First-principles data

Compound; Space group; Case; Method; Remark; γ_surf [J m⁻²]
Ti4C3O; R-3m; (11-20) surface, 6.1 Å film; PBEsol; -; 3.36
rhombohedral RuCoNi2(10-10) surface; R-3m, no. 166; 4.4 Å thick film; r²SCAN; doubtful: it includes the strain energy of another functional's geometry; 2.49
Al2PAs; Pmn21; (100) surface, 7.9 Å film; MS1; doubtful: it includes the strain energy of another functional's geometry; 0.83
orthorhombic HfNiP(010) surface; Pnma, no. 62; 5.5 Å thick film; SevenNet-0 (machine-learned potential); -; 1.60